Computed values

AlGa4P3As2 in R3m by GFN1-xTB (tight binding) => atomic volume 22.7 Å³ per atom
WMgSrBaO6 in F-43m, at 5 GPa by r²SCAN => atomic volume 12.5 Å³ per atom